Relaxed structures from a DFT study of an extra N atom in amorphous Mo2C

They can include metastable forms, forms that only their symmetry keeps from distorting, and reference structures, such as a clean host or a free molecule. Many lattices were held, and may come from another functional. Learned potentials proposed many of the starting structures, and made any amorphous part.

A cell of the glass with one added N atom (36 C, 72 Mo and 1 N atoms), relaxed in r2SCAN:
109
Lattice="10.923 0.0618 0.0791 0.0635 11.4683 -0.1022 0.0772 -0.1023 10.7533" pbc="T T T"
Mo 2.776 4.873 0.074
C 8.151 9.964 0.439
Mo 9.379 2.16 0.474
Mo 7.597 6.95 0.505
C 7.031 4.943 0.595
C 1.431 10.58 0.577
Mo 6.583 2.898 0.66
C 3.109 1.893 0.884
Mo 10.932 4.431 1.134
Mo 6.226 9.364 1.346
Mo 3.562 9.671 1.514
Mo 10.479 11.469 1.452
Mo 7.468 0.339 1.56
C 0.266 2.142 1.601
C 4.596 7.754 1.689
Mo 4.762 1.091 1.839
Mo 2.571 7.038 1.781
Mo 10.209 6.936 1.873
C 3.499 4.821 2.041
Mo 5.391 5.757 1.956
Mo 0.773 9.15 2.032
C 8.17 2.375 2.113
Mo 8.381 4.512 2.131
Mo 2.015 0.612 2.211
Mo 8.715 9.19 2.377
Mo 1.953 3.373 2.529
C 0.92 5.511 2.659
C 3.846 11.128 3.026
Mo 4.715 3.452 3.243
C 10.223 10.296 3.213
Mo 9.927 2.426 3.4
C 6.623 4.741 3.413
C 6.789 8.983 3.388
Mo 7.567 6.875 3.467
Mo 6.983 2.321 3.723
Mo 4.916 8.007 3.674
N 9.635 7.564 3.802
Mo 5.909 10.952 3.804
Mo 2.931 5.604 3.971
Mo 2.672 9.485 4.019
C 1.864 1.919 4.102
Mo 0.816 7.142 4.059
Mo 0.535 0.07 4.257
Mo 8.7 11.403 4.293
Mo 0.16 4.474 4.425
Mo 8.276 4.515 4.844
Mo 3.261 0.627 4.901
Mo 10.558 9.237 5.012
Mo 5.529 5.55 5.082
C 5.099 3.416 5.243
C 7 0.859 5.269
C 10.003 1.287 5.261
Mo 2.866 3.397 5.389
Mo 7.254 8.776 5.427
C 7.231 6.593 5.714
Mo 9.39 6.719 5.726
C 1.506 8.365 5.717
Mo 3.484 7.655 5.951
Mo 4.856 9.963 5.991
C 8.762 10.119 5.963
Mo 5.339 1.613 6.151
Mo 0.845 1.902 6.184
Mo 8.475 2.218 6.209
C 3.571 5.521 6.181
C 1.003 4.027 6.312
Mo 1.963 10.438 6.356
Mo 1.353 6.139 6.488
Mo 10.171 11.332 6.951
Mo 7.26 11.145 7.075
Mo 7.38 4.864 7.217
Mo 4.759 4.023 7.251
Mo 10.196 4.673 7.427
C 6.322 9.28 7.378
Mo 5.938 7.211 7.471
C 10.483 6.947 7.62
Mo 9.082 8.802 7.586
Mo 0.888 8.565 7.845
Mo 3.156 0.818 7.889
C 8.626 3.39 8.002
C 5.064 1.64 8.23
C 1.277 1.568 8.289
Mo 1.861 3.67 8.285
Mo 3.296 6.306 8.368
Mo 4.247 9.378 8.366
C 2.413 10.262 8.543
Mo 10.198 2.154 8.656
Mo 6.959 2.312 8.653
Mo 8.616 6.662 8.706
C 10.315 9.946 8.705
C 3.807 4.39 9.063
Mo 0.761 11.225 9.336
Mo 6.974 9.068 9.427
Mo 0.499 6.052 9.454
C 6.569 6.99 9.452
Mo 8.76 11.166 9.549
C 0.13 3.877 9.67
Mo 5.845 5.027 9.703
Mo 8.789 4.354 9.938
Mo 5.844 0.158 9.977
Mo 4.279 2.52 9.958
Mo 2.036 8.671 10.169
Mo 3.303 11.266 10.348
C 7.567 1.263 10.408
C 2.509 6.691 10.365
Mo 4.694 7.51 10.4
C 4.979 9.743 10.357
Mo 1.444 2.191 10.516
Mo 9.947 8.774 10.526
C 9.639 6.533 10.606

A cell of the glass with one added N atom (36 C, 72 Mo and 1 N atoms), relaxed in r2SCAN:
109
Lattice="10.923 0.0618 0.0791 0.0635 11.4683 -0.1022 0.0772 -0.1023 10.7533" pbc="T T T"
Mo 2.877 4.892 0.126
C 8.16 9.951 0.401
Mo 9.453 2.121 0.454
Mo 7.612 6.953 0.504
C 7.104 4.933 0.6
C 1.459 10.545 0.583
Mo 6.66 2.897 0.652
C 3.165 1.846 0.866
Mo 0.137 4.295 1.046
Mo 6.213 9.408 1.328
Mo 7.51 0.343 1.543
Mo 3.589 9.688 1.486
Mo 10.515 11.432 1.461
C 0.343 2.088 1.585
Mo 2.523 7.141 1.741
C 4.615 7.733 1.686
Mo 4.816 1.021 1.823
Mo 10.248 6.85 1.825
N 3.646 4.596 2.039
Mo 5.492 5.722 1.995
C 8.252 2.385 2.079
Mo 8.493 4.548 2.147
Mo 0.782 9.092 2.055
Mo 2.061 0.574 2.208
Mo 8.737 9.213 2.307
Mo 2.047 3.295 2.526
C 1.174 5.511 2.495
C 3.902 11.089 3.041
C 10.235 10.239 3.234
Mo 4.812 3.415 3.277
C 6.825 8.986 3.344
Mo 9.98 2.397 3.357
C 6.687 4.673 3.423
Mo 7.644 6.934 3.402
Mo 7.047 2.28 3.679
Mo 4.928 8.013 3.659
C 9.639 6.109 3.759
Mo 6.005 10.954 3.811
Mo 2.974 5.561 3.858
Mo 0.739 7.042 4.033
Mo 2.689 9.477 3.992
C 1.92 1.877 4.107
Mo 0.583 0.06 4.236
Mo 0.208 4.486 4.324
Mo 8.765 11.389 4.285
Mo 8.32 4.529 4.826
Mo 3.34 0.62 4.903
Mo 10.614 9.243 5.044
Mo 5.573 5.576 5.053
C 10.066 1.289 5.244
C 7.055 0.855 5.252
C 5.146 3.447 5.292
Mo 2.903 3.4 5.378
Mo 7.364 8.747 5.374
C 7.282 6.571 5.706
C 1.532 8.293 5.677
Mo 9.41 6.714 5.811
Mo 3.52 7.625 5.917
C 8.847 10.11 5.945
Mo 4.907 9.937 5.961
Mo 5.4 1.632 6.141
C 3.59 5.518 6.126
Mo 0.924 1.884 6.166
Mo 8.519 2.22 6.169
C 1.012 4.013 6.265
Mo 2.025 10.397 6.32
Mo 1.386 6.111 6.488
Mo 7.329 11.131 7.045
Mo 10.231 11.334 6.968
Mo 7.408 4.838 7.217
Mo 4.776 4.063 7.258
C 6.38 9.277 7.342
Mo 10.216 4.674 7.421
Mo 5.961 7.21 7.436
Mo 9.107 8.81 7.58
C 10.523 6.959 7.656
Mo 0.931 8.548 7.823
Mo 3.205 0.802 7.871
C 8.668 3.379 7.99
C 5.097 1.651 8.213
C 1.316 1.544 8.256
Mo 1.887 3.664 8.284
Mo 4.268 9.361 8.332
Mo 3.308 6.302 8.359
C 2.443 10.252 8.519
Mo 10.239 2.149 8.631
Mo 7.007 2.293 8.638
Mo 8.61 6.646 8.688
C 10.361 9.941 8.702
C 3.83 4.397 9.087
C 6.577 6.987 9.438
Mo 6.983 9.07 9.409
Mo 0.799 11.215 9.353
Mo 0.524 6.05 9.461
Mo 8.781 11.157 9.509
C 0.161 3.863 9.667
Mo 5.886 5.021 9.706
Mo 8.866 4.36 9.936
Mo 5.867 0.158 9.96
Mo 4.326 2.516 9.952
Mo 2.074 8.676 10.153
C 4.999 9.721 10.314
Mo 3.34 11.259 10.329
C 7.609 1.251 10.392
C 2.542 6.682 10.356
Mo 4.707 7.482 10.415
Mo 1.507 2.168 10.478
Mo 9.984 8.785 10.518
C 9.645 6.591 10.564

A cell of the glass with one added N atom (36 C, 72 Mo and 1 N atoms), relaxed in r2SCAN:
109
Lattice="10.9858 0.2019 0.1606 0.2023 10.9319 -0.0654 0.1575 -0.0646 11.2716" pbc="T T T"
C 6.667 1.616 0.22
C 1.879 0.388 0.326
Mo 1.352 6.721 0.339
Mo 0.979 9.587 0.337
Mo 6.204 8.887 0.453
Mo 3.053 2.002 0.658
C 9.674 3.014 0.935
Mo 5.646 6.108 0.889
Mo 5.648 3.337 1.028
Mo 0.547 3.851 1.013
Mo 9.182 9.984 1.016
Mo 8.338 4.67 1.08
Mo 8.39 7.392 1.125
C 10.536 8.014 1.124
Mo 5.404 0.573 1.523
Mo 8.346 1.483 1.544
Mo 3.527 8.127 1.483
Mo 3.279 4.842 1.879
C 10.455 0.253 1.999
C 1.362 5.616 2.131
C 7.663 9.075 2.246
C 4.898 9.556 2.166
Mo 3.025 10.576 2.159
C 2.223 3.009 2.251
C 6.697 4.626 2.274
Mo 10.342 6.35 2.517
Mo 1.005 1.301 2.658
Mo 0.407 8.954 2.773
C 4.129 6.735 2.933
Mo 6.011 7.919 3
Mo 9.693 3.471 3.157
Mo 3.876 2.285 3.473
Mo 7.525 10.733 3.536
C 5.573 0.931 3.601
Mo 6.72 2.771 3.574
Mo 5.15 5.038 3.58
C 8.502 1.735 3.687
Mo 1.192 4.124 3.674
Mo 2.074 6.944 3.697
Mo 7.793 5.545 3.865
Mo 8.672 8.21 3.932
C 10.706 7.598 4.195
Mo 9.863 0.208 4.258
C 2.595 0.683 4.273
Mo 4.653 10.199 4.365
C 6.895 7.351 4.815
Mo 1.822 9.86 4.779
C 5.061 3.311 4.927
C 10.64 3.735 5.149
C 3.189 8.437 5.073
C 1.619 5.54 5.176
Mo 4.733 7.175 5.218
C 8.684 9.801 5.228
Mo 0.895 1.783 5.321
Mo 10.2 5.875 5.29
Mo 8.754 2.874 5.617
Mo 5.92 1.358 5.67
Mo 3.402 4.501 5.654
C 8.335 4.946 5.847
Mo 6.631 9.27 5.834
Mo 10.403 8.717 6.071
Mo 6.361 4.314 6.232
C 10.146 1.16 6.265
Mo 3.296 0.953 6.383
Mo 1.993 7.11 6.447
Mo 7.872 6.86 6.613
C 2.263 2.777 6.672
Mo 0.845 4.247 6.667
Mo 8.368 0.241 6.861
Mo 3.557 9.315 7.018
Mo 0.819 10.554 7.188
N 4.983 1.579 7.558
Mo 4.388 5.621 7.756
Mo 6.941 2.312 7.936
Mo 3.756 3.138 8.021
C 6.55 5.872 7.996
Mo 10.503 6.821 7.951
Mo 5.701 7.881 7.97
Mo 10.037 2.268 8.089
Mo 8.634 4.659 8.069
Mo 5.747 10.626 8.111
C 3.388 7.471 8.155
Mo 8.429 8.929 8.285
C 10.636 9.046 8.264
C 10.663 4.422 8.567
C 8.411 1.129 8.876
Mo 1.933 5.893 8.872
C 0.514 1.052 8.989
Mo 1.723 8.578 9.01
Mo 2.528 0.606 9.186
Mo 1.215 3.125 9.455
Mo 10.082 10.805 9.596
Mo 6.171 4.527 9.657
C 5.62 9.139 9.71
Mo 7.595 6.774 9.807
C 3.21 2.504 9.908
Mo 5.221 1.868 10.039
C 8.252 4.729 10.187
Mo 4.44 7.231 10.201
Mo 7.314 10.789 10.201
Mo 10.279 8.074 10.266
Mo 8.28 2.609 10.402
Mo 10.265 5.47 10.364
C 8.28 8.792 10.534
Mo 3.638 4.482 10.588
C 1.408 4.853 10.592
Mo 3.98 10.059 10.709
C 2.74 8.317 10.878
Mo 11.055 1.405 11.372

A cell of the glass after its guest was taken out (36 C and 72 Mo atoms), relaxed in r2SCAN:
108
Lattice="10.9858 0.2019 0.1606 0.2023 10.9319 -0.0654 0.1575 -0.0646 11.2716" pbc="T T T"
C 1.887 0.374 0.251
C 6.722 1.599 0.302
Mo 1.358 6.701 0.283
Mo 0.974 9.598 0.328
Mo 6.22 8.893 0.436
Mo 3.026 1.989 0.612
C 9.681 3.048 0.908
Mo 5.635 6.137 0.899
Mo 0.592 3.843 0.973
Mo 9.179 9.977 1.028
Mo 5.66 3.362 1.07
Mo 8.307 4.687 1.085
Mo 8.389 7.392 1.127
C 10.536 8.017 1.115
Mo 3.518 8.146 1.49
Mo 5.429 0.624 1.626
Mo 8.396 1.482 1.577
Mo 3.287 4.832 1.83
C 10.468 0.261 1.971
C 1.367 5.609 2.086
C 4.894 9.578 2.115
Mo 3.019 10.605 2.146
C 2.227 3.002 2.23
C 6.69 4.619 2.33
C 7.651 9.098 2.256
Mo 10.351 6.35 2.502
Mo 0.981 1.305 2.671
Mo 0.41 8.958 2.761
C 4.116 6.739 2.907
Mo 5.992 7.948 3.009
Mo 9.693 3.495 3.127
Mo 3.84 2.273 3.497
Mo 6.701 2.756 3.618
Mo 5.113 5.053 3.604
Mo 7.505 10.76 3.572
C 5.557 0.952 3.729
C 8.5 1.747 3.723
Mo 1.196 4.138 3.657
Mo 2.058 6.924 3.672
Mo 7.766 5.569 3.885
Mo 8.675 8.214 3.928
C 2.534 0.675 4.229
C 10.708 7.598 4.181
Mo 9.855 0.215 4.307
Mo 4.619 10.193 4.346
C 6.888 7.386 4.827
Mo 1.806 9.832 4.764
C 5.026 3.352 4.912
C 3.18 8.417 5.049
C 10.63 3.754 5.113
C 1.643 5.513 5.175
Mo 4.723 7.155 5.229
C 8.667 9.802 5.236
Mo 0.865 1.807 5.331
Mo 10.169 5.879 5.266
Mo 8.793 2.888 5.622
Mo 5.702 1.431 5.821
Mo 3.373 4.42 5.778
C 8.307 4.949 5.854
Mo 6.592 9.276 5.853
Mo 10.399 8.688 6.071
Mo 3.171 0.935 6.343
C 10.121 1.167 6.291
Mo 6.335 4.279 6.282
Mo 2.029 7.081 6.434
Mo 7.872 6.872 6.622
Mo 0.775 4.253 6.668
Mo 8.318 0.238 6.874
C 2.219 2.809 6.889
Mo 3.591 9.333 6.993
Mo 0.771 10.555 7.177
Mo 4.398 5.597 7.787
Mo 4.081 2.888 7.926
Mo 10.489 6.806 7.942
Mo 6.923 2.281 7.972
C 6.544 5.899 8.016
Mo 5.717 7.917 7.978
Mo 10.022 2.249 8.132
Mo 8.6 4.658 8.062
C 3.442 7.499 8.134
Mo 5.633 10.729 8.136
Mo 8.448 8.941 8.258
C 10.664 9.028 8.276
C 10.611 4.397 8.551
Mo 1.976 5.938 8.833
C 8.41 1.097 8.905
C 0.568 1.041 8.975
Mo 1.748 8.577 8.994
Mo 2.624 0.564 9.064
Mo 1.352 3.142 9.234
Mo 10.107 10.794 9.601
Mo 6.17 4.515 9.658
C 5.645 9.212 9.681
C 3.285 2.465 9.802
Mo 7.607 6.775 9.815
Mo 5.279 1.874 10.172
C 8.251 4.727 10.19
Mo 4.462 7.219 10.222
Mo 7.322 10.803 10.204
Mo 10.292 5.413 10.344
Mo 10.285 8.045 10.269
Mo 8.279 2.615 10.429
C 1.444 4.802 10.503
C 8.307 8.798 10.524
Mo 3.657 4.443 10.551
Mo 3.988 10.058 10.706
C 2.749 8.32 10.877
Mo 11.062 1.445 11.332

A cell of the glass after its guest was taken out (36 C and 72 Mo atoms), relaxed in r2SCAN:
108
Lattice="10.9858 0.2019 0.1606 0.2023 10.9319 -0.0654 0.1575 -0.0646 11.2716" pbc="T T T"
C 6.696 1.623 0.247
C 1.885 0.293 0.309
Mo 1.279 6.677 0.325
Mo 6.133 8.909 0.3
Mo 0.904 9.557 0.376
Mo 2.987 1.952 0.57
Mo 5.634 6.118 0.904
C 9.677 3.024 0.965
Mo 5.669 3.341 0.988
Mo 0.548 3.832 1.001
Mo 9.144 9.982 1.029
Mo 8.303 4.693 1.1
Mo 8.356 7.4 1.206
C 10.506 8.002 1.167
Mo 3.52 8.115 1.396
Mo 5.407 0.577 1.608
Mo 8.356 1.494 1.567
Mo 3.264 4.771 1.769
C 10.457 0.232 2.026
C 4.879 9.554 2.047
C 1.36 5.584 2.104
C 2.216 2.981 2.212
C 7.586 9.156 2.223
Mo 2.98 10.536 2.158
C 6.658 4.643 2.292
Mo 10.333 6.347 2.562
Mo 0.993 1.325 2.695
C 4.149 6.688 2.751
Mo 0.396 8.93 2.83
Mo 5.994 7.949 2.936
Mo 9.677 3.498 3.173
Mo 3.824 2.258 3.488
Mo 6.67 2.773 3.553
Mo 5.073 5.017 3.564
Mo 2.188 6.864 3.627
Mo 7.49 10.769 3.576
C 5.517 0.948 3.65
C 8.469 1.753 3.71
Mo 1.183 4.137 3.667
Mo 7.702 5.574 3.928
Mo 8.616 8.25 3.917
C 2.531 0.637 4.206
C 10.605 7.557 4.228
Mo 9.845 0.197 4.254
Mo 4.636 10.167 4.328
C 6.879 7.442 4.827
Mo 1.837 9.764 4.765
C 5.002 3.317 4.896
C 1.602 5.54 5.141
C 3.269 8.38 5.053
C 10.619 3.745 5.152
Mo 4.841 7.115 5.227
C 8.668 9.838 5.225
Mo 0.869 1.772 5.315
Mo 10.103 5.817 5.337
Mo 8.727 2.9 5.599
Mo 3.389 4.554 5.739
Mo 5.731 1.423 5.766
C 8.239 4.985 5.927
Mo 6.641 9.356 5.877
Mo 10.383 8.653 6.036
Mo 3.168 0.831 6.327
C 10.14 1.145 6.252
Mo 6.318 4.209 6.262
Mo 1.942 7.127 6.377
Mo 0.897 4.191 6.619
C 2.378 2.76 6.672
Mo 7.698 6.902 6.719
Mo 8.4 0.23 6.926
Mo 3.716 9.09 7.075
Mo 0.79 10.469 7.111
Mo 4.569 5.917 7.638
Mo 4.075 3.022 7.893
Mo 10.498 6.808 7.945
Mo 5.57 10.93 7.863
Mo 6.939 2.277 7.996
Mo 10.101 2.295 8.05
Mo 8.711 4.674 8.072
C 3.154 7.315 8.196
Mo 8.531 8.92 8.241
C 6.548 6.109 8.294
C 10.702 8.976 8.309
C 10.783 4.433 8.563
Mo 6.06 8.387 8.697
Mo 1.859 5.695 8.757
Mo 2.589 0.566 8.882
C 8.537 1.195 8.891
C 0.578 1.047 8.958
Mo 1.706 8.545 9.001
Mo 1.286 3.019 9.485
Mo 6.2 4.461 9.595
Mo 10.228 10.808 9.552
C 3.264 2.422 9.718
C 5.717 10.232 9.923
Mo 7.689 6.694 10.013
Mo 5.221 1.634 10.11
C 8.284 4.668 10.177
Mo 4.301 7.072 10.178
Mo 7.619 10.876 10.214
Mo 10.287 5.44 10.341
Mo 10.251 8.067 10.319
Mo 8.406 2.611 10.46
Mo 3.679 4.39 10.471
C 1.43 4.799 10.599
C 8.265 8.792 10.554
Mo 3.808 10.006 10.569
C 2.648 8.241 10.855
Mo 11.051 1.397 11.396

A cell of the glass after its guest was taken out (36 C and 72 Mo atoms), relaxed in r2SCAN:
108
Lattice="10.9858 0.2019 0.1606 0.2023 10.9319 -0.0654 0.1575 -0.0646 11.2716" pbc="T T T"
C 1.912 0.255 0.18
C 6.758 1.678 0.222
Mo 1.283 6.656 0.329
Mo 6.153 8.932 0.387
Mo 0.928 9.517 0.35
Mo 2.959 1.923 0.598
C 9.691 3.015 0.949
Mo 5.628 3.321 1.028
Mo 0.544 3.841 1.01
Mo 5.627 6.078 0.955
Mo 8.278 4.668 1.05
Mo 9.153 9.972 1.062
Mo 8.339 7.387 1.176
C 10.494 7.995 1.179
Mo 3.535 8.072 1.411
Mo 5.431 0.579 1.592
Mo 8.359 1.497 1.552
Mo 3.265 4.791 1.812
C 10.495 0.245 1.987
C 1.341 5.597 2.122
C 4.828 9.581 2.06
Mo 2.903 10.523 2.127
C 2.216 2.997 2.232
C 6.657 4.62 2.292
C 7.646 9.124 2.283
Mo 10.297 6.33 2.56
Mo 0.991 1.388 2.759
Mo 0.327 8.915 2.814
C 4.13 6.692 2.855
Mo 5.995 7.999 2.929
Mo 9.679 3.467 3.165
Mo 3.819 2.264 3.507
C 5.521 0.956 3.615
Mo 6.671 2.784 3.56
Mo 5.068 4.988 3.613
Mo 7.529 10.798 3.6
C 8.458 1.773 3.675
Mo 1.185 4.158 3.687
Mo 2.063 6.959 3.653
Mo 7.771 5.541 3.852
Mo 8.623 8.282 4.079
Mo 9.854 0.234 4.152
C 2.522 0.665 4.199
C 10.623 7.538 4.239
Mo 4.578 10.215 4.24
C 6.845 7.297 4.697
Mo 1.829 9.812 4.751
C 4.989 3.293 4.933
C 10.607 3.723 5.141
C 1.696 5.51 5.149
Mo 4.737 7.133 5.147
C 3.211 8.423 5.07
Mo 10.078 5.775 5.325
Mo 0.868 1.769 5.351
Mo 8.689 2.884 5.58
Mo 5.755 1.373 5.744
Mo 6.495 9.309 5.843
Mo 3.445 4.538 5.865
C 8.217 5.007 5.955
Mo 10.551 8.601 6.066
C 8.526 9.015 6.088
C 10.108 1.054 6.162
Mo 3.16 0.814 6.35
Mo 6.333 4.192 6.278
Mo 2.042 7.038 6.422
Mo 0.888 4.174 6.624
Mo 7.647 6.947 6.64
C 2.374 2.748 6.706
Mo 8.349 0.193 6.789
C 5.588 7.784 7.005
Mo 3.754 9.095 7.103
Mo 0.876 10.489 7.142
Mo 4.879 5.95 7.822
Mo 4.077 2.983 7.921
Mo 5.301 0.077 7.982
Mo 10.098 2.223 7.958
Mo 6.967 2.27 7.973
Mo 8.759 4.616 8.031
Mo 10.543 6.775 7.974
C 3.23 7.26 8.239
Mo 8.647 8.846 8.255
C 10.803 8.967 8.329
C 10.792 4.416 8.542
Mo 1.957 5.654 8.743
C 8.538 1.062 8.787
Mo 6.201 8.549 8.811
C 0.589 1.073 8.912
Mo 2.582 0.555 9.006
Mo 1.764 8.488 9.009
Mo 1.289 3.035 9.454
Mo 10.286 10.803 9.525
Mo 6.213 4.456 9.626
C 3.275 2.435 9.76
Mo 7.587 6.664 10.032
C 5.754 10.33 10.009
Mo 5.254 1.689 10.142
C 8.3 4.652 10.118
Mo 4.337 7.046 10.175
Mo 10.299 5.42 10.32
Mo 10.238 8.062 10.329
Mo 7.675 10.866 10.251
Mo 8.521 2.573 10.362
Mo 3.691 4.387 10.532
C 1.432 4.792 10.59
C 8.228 8.761 10.56
Mo 3.856 9.958 10.605
C 2.674 8.205 10.876
Mo 11.066 1.349 11.409

A cell of the glass with one added N atom (36 C, 72 Mo and 1 N atoms), relaxed in r2SCAN:
109
Lattice="10.9858 0.2019 0.1606 0.2023 10.9319 -0.0654 0.1575 -0.0646 11.2716" pbc="T T T"
C 1.899 0.211 0.177
Mo 10.912 1.379 0.168
C 6.774 1.662 0.275
Mo 1.292 6.612 0.349
Mo 0.921 9.471 0.344
Mo 6.16 8.878 0.403
Mo 2.936 1.89 0.599
C 9.705 2.987 0.996
Mo 0.578 3.791 1.018
Mo 5.626 6.04 0.964
Mo 5.628 3.301 1.071
Mo 8.279 4.645 1.089
Mo 8.351 7.336 1.118
Mo 9.186 9.94 1.068
C 10.51 7.945 1.163
Mo 3.527 8.023 1.373
Mo 5.439 0.541 1.604
Mo 8.393 1.456 1.591
Mo 3.29 4.745 1.809
C 10.525 0.188 2.034
C 4.83 9.532 2.023
C 1.36 5.537 2.119
Mo 2.904 10.473 2.111
C 7.591 9.106 2.198
C 2.238 2.956 2.26
C 6.663 4.611 2.342
Mo 10.321 6.28 2.552
Mo 1.017 1.339 2.773
C 4.155 6.651 2.804
Mo 0.407 8.862 2.812
Mo 5.977 7.935 2.98
Mo 9.688 3.451 3.192
Mo 3.825 2.238 3.517
C 5.558 0.942 3.646
Mo 6.687 2.751 3.587
Mo 5.068 4.98 3.648
Mo 2.157 6.855 3.638
Mo 7.538 10.745 3.567
C 8.488 1.717 3.713
Mo 1.186 4.116 3.695
Mo 8.645 8.191 3.844
Mo 7.75 5.521 3.928
Mo 4.657 10.204 4.15
Mo 9.899 0.157 4.235
C 2.563 0.588 4.197
C 10.63 7.49 4.223
C 6.963 7.364 4.8
Mo 1.853 9.734 4.76
C 4.983 3.269 4.961
C 3.211 8.314 5.084
C 10.617 3.725 5.165
C 1.676 5.496 5.154
Mo 4.829 7.125 5.217
C 8.717 9.778 5.173
Mo 0.887 1.749 5.343
Mo 10.071 5.777 5.352
Mo 8.705 2.891 5.608
Mo 5.773 1.396 5.78
Mo 3.441 4.562 5.875
Mo 6.779 9.241 5.934
C 8.212 4.962 5.99
Mo 10.4 8.621 6.02
C 10.133 1.111 6.231
C 5.064 10.449 6.189
Mo 6.3 4.184 6.325
Mo 3.111 0.757 6.359
Mo 1.903 7.077 6.396
Mo 0.913 4.163 6.625
C 2.413 2.742 6.653
Mo 7.554 6.806 6.807
Mo 8.424 0.164 6.883
N 5.56 7.787 7.05
Mo 0.788 10.48 7.117
Mo 3.685 9.014 7.19
Mo 4.062 2.945 7.924
Mo 5.002 5.894 7.922
Mo 10.464 6.766 7.945
Mo 6.969 2.225 8.012
Mo 10.098 2.251 8.019
Mo 8.761 4.582 8.057
Mo 5.266 0.082 8.197
C 3.18 7.146 8.161
Mo 8.594 8.85 8.281
C 10.762 8.94 8.298
C 10.814 4.411 8.562
Mo 1.893 5.63 8.743
Mo 6.167 8.566 8.826
C 8.556 1.101 8.882
Mo 2.563 0.522 8.994
C 0.561 1.032 8.956
Mo 1.727 8.456 8.978
Mo 1.274 2.989 9.478
Mo 10.265 10.76 9.539
Mo 6.229 4.369 9.69
C 3.255 2.41 9.757
Mo 7.578 6.624 9.974
Mo 5.233 1.693 10.224
C 8.308 4.627 10.157
Mo 4.31 6.998 10.174
C 5.75 10.282 10.16
Mo 10.299 5.384 10.349
Mo 10.251 8.004 10.316
Mo 7.671 10.867 10.277
Mo 8.541 2.559 10.439
Mo 3.662 4.369 10.524
C 8.237 8.729 10.524
C 1.432 4.754 10.602
Mo 3.812 9.912 10.582
C 2.646 8.165 10.839

A cell of the glass after its guest was taken out (36 C and 72 Mo atoms), relaxed in r2SCAN:
108
Lattice="10.9858 0.2019 0.1606 0.2023 10.9319 -0.0654 0.1575 -0.0646 11.2716" pbc="T T T"
C 1.886 0.23 0.195
C 6.752 1.634 0.287
Mo 1.296 6.622 0.349
Mo 6.169 8.872 0.381
Mo 0.912 9.483 0.363
Mo 2.946 1.897 0.581
C 9.695 2.995 0.972
Mo 5.642 3.334 1.035
Mo 0.584 3.775 1.015
Mo 5.647 6.063 0.952
Mo 8.293 4.662 1.113
Mo 8.364 7.344 1.137
Mo 9.164 9.933 1.066
C 10.518 7.949 1.165
Mo 3.561 8.033 1.351
Mo 5.424 0.561 1.61
Mo 8.39 1.454 1.584
Mo 3.277 4.726 1.795
C 4.846 9.552 2.001
C 10.702 11.108 1.972
C 1.364 5.539 2.116
Mo 2.917 10.486 2.121
C 2.227 2.935 2.242
C 7.582 9.076 2.225
C 6.668 4.619 2.347
Mo 10.334 6.295 2.57
C 4.177 6.621 2.687
Mo 1.001 1.311 2.757
Mo 0.408 8.875 2.84
Mo 5.966 7.976 3.026
Mo 9.68 3.456 3.184
Mo 3.819 2.231 3.503
Mo 6.687 2.752 3.567
Mo 5.06 4.984 3.622
Mo 2.207 6.829 3.634
Mo 7.539 10.732 3.563
C 5.562 0.937 3.652
C 8.489 1.712 3.714
Mo 1.182 4.101 3.683
Mo 8.642 8.199 3.901
Mo 7.704 5.555 3.969
Mo 4.65 10.187 4.145
C 2.551 0.58 4.202
C 10.624 7.494 4.243
Mo 9.895 0.158 4.275
Mo 1.897 9.678 4.764
C 5.011 3.277 4.932
C 6.934 7.417 4.886
C 1.655 5.481 5.141
C 3.276 8.238 5.109
C 10.618 3.71 5.153
C 8.726 9.8 5.205
Mo 0.882 1.732 5.337
Mo 4.921 7.023 5.331
Mo 10.084 5.769 5.361
Mo 8.72 2.866 5.608
Mo 5.752 1.418 5.777
Mo 3.428 4.528 5.845
Mo 6.782 9.311 5.942
C 8.226 4.952 5.98
Mo 10.413 8.614 6.039
C 5.063 10.449 6.171
Mo 3.118 0.774 6.347
C 10.122 1.129 6.266
Mo 6.321 4.193 6.317
Mo 1.99 7.008 6.419
Mo 0.899 4.149 6.623
C 2.395 2.735 6.663
Mo 7.637 6.839 6.829
Mo 8.428 0.156 6.954
Mo 0.784 10.476 7.111
Mo 3.682 9.022 7.168
Mo 4.845 6.007 7.729
Mo 4.076 2.968 7.904
Mo 6.945 2.236 8.005
Mo 10.507 6.758 7.952
Mo 10.104 2.258 8.064
Mo 8.769 4.589 8.052
Mo 5.49 10.952 8.111
C 3.201 7.206 8.23
Mo 8.552 8.811 8.277
C 10.731 8.938 8.301
C 10.831 4.41 8.576
Mo 1.896 5.637 8.764
Mo 6.095 8.514 8.793
C 8.544 1.142 8.907
Mo 2.574 0.524 8.953
C 0.563 1.003 8.969
Mo 1.706 8.468 8.985
Mo 1.283 2.979 9.489
Mo 10.237 10.747 9.546
Mo 6.191 4.422 9.607
C 3.27 2.4 9.735
Mo 7.558 6.633 9.955
C 8.271 4.654 10.148
C 5.74 10.229 10.127
Mo 5.257 1.71 10.203
Mo 4.35 6.982 10.186
Mo 10.259 7.996 10.315
Mo 7.656 10.86 10.254
Mo 10.288 5.372 10.359
Mo 8.455 2.592 10.451
Mo 3.671 4.361 10.52
C 1.425 4.752 10.608
C 8.271 8.739 10.56
Mo 3.796 9.939 10.574
C 2.649 8.183 10.84
Mo 11.064 1.327 11.422
